Calculated properties

CuGa₂O₁₂Se₄ (space group P2₁/c, No. 14); r2SCAN+U+rVV10; K0: 31 GPa
Al₃Mn₄Ti₂ (space group P3̄m1, No. 164); r2SCAN; K0: 91 GPa
FeScSi (space group Pnma, No. 62); r2SCAN; K0: 111 GPa
L21 Cu₂GaSc; r2SCAN; K0: 119 GPa
Fe3Pd4Cu (space group P4/mmm); r2SCAN; K0: 177 GPa
scandium monosulphide (space group P6₃/mmc, No. 194); r2SCAN; K0: 107 GPa
NiRuF6 (space group R-3); r2SCAN; K0: 43 GPa
In₇La₃Ni₂ (space group Cmmm, No. 65); r2SCAN; K0: 68 GPa
Ag₂Zn₃ (space group C2/m, No. 12); r2SCAN+rVV10; K0: 111 GPa
Ba₄O₆Sn (space group R3̄c, No. 167); r2SCAN; K0: 83 GPa
AgF₆Ni (space group P1̄, No. 2); r2SCAN; K0: 40 GPa
MnPdAs (space group P-62m); r2SCAN; K0: 119 GPa
inverse Heusler AlCoFe₂; r2SCAN; K0: 166 GPa
Th₃Y (space group Pm3̄m, No. 221); r2SCAN; K0: 50 GPa
tricalcium tungstate (space group R3̄, No. 148); r2SCAN+U; K0: 118 GPa
Cu₄GaZn₃ (space group P4/mmm, No. 123); r2SCAN; K0: 134 GPa